Simulation summary

KCuF3 (Pm-3m), neutral F vacancy, 40-atom cell, from the pure elements by HSE06 (remark: doubtful: it includes the strain energy of another functional's geometry) → formation energy 1.5 eV
UCu5 (F-43m), neutral Cu_U, 24-atom cell, U-rich by r2SCAN (remark: doubtful) → formation energy -2.1 eV
ordered PtS0.25SeTe0.75 (Pm), neutral V_Pt (site 3 of 4), 24-atom cell, from the pure elements by MACE-MPA-0 (machine-learned potential) (remark: doubtful: it includes the strain energy of another functional's geometry) → formation energy 2.4 eV
BaCaIrGa (R3m), neutral Ca_Ba, 28-atom cell, from the pure elements by PBEsol → formation energy -0.1 eV
SrCa2YPt (P4/mmm), neutral Y_i, 30-atom cell, from the pure elements by r2SCAN (remark: doubtful: the cell, or its vacuum, may be too small for this result) → formation energy 0.5 eV
Nb5SiAs2 (C2/c), neutral Nb_As, 32-atom cell, from the pure elements by PET-OMat-S (machine-learned potential) → formation energy 2.5 eV
ordered GaAs0.875Sb0.125 (Pm), neutral As_Ga (site 4 of 8), 32-atom cell, from the pure elements by MACE-MPA-0 (machine-learned potential) → formation energy 1.5 eV
LiNb4O6 (Pmmm), neutral Nb vacancy (site 1 of 3), 33-atom cell, from the pure elements by PBEsol → formation energy 2.8 eV
Nb2CN (P-6m2), neutral N_C, 32-atom cell, from the pure elements by PBEsol+D3(BJ)-ATM → formation energy -1.7 eV
ordered ZnS0.125Se0.875 (Cm), neutral V_Se (site 5 of 5), 32-atom cell, from the pure elements by r2SCAN → formation energy 3.9 eV
Y6As2Sb3Bi (P-1), neutral Y vacancy (next to 2 As, 1 Bi and 3 Sb), 36-atom cell, from the pure elements by PBEsol → formation energy 5.0 eV
NbTi5Si6 (Immm), neutral N_i, 24-atom cell, from the pure elements by HSE06 (remark: doubtful: it includes the strain energy of another functional's geometry) → formation energy -0.1 eV